Computed values

the reaction NH3* → NH2* + H* on Mo(110) precovered with 1.7 (Cp) per nm², 1.75 nm² cell; optB88-vdW//rev-vdW-DF2 (remark: the same calculation in rev-vdW-DF2 missed its lab check on clean surfaces' barriers; any barrier to entering the layer is left out); energy of the transition state relative to the gas-phase reactant: -0.12 eV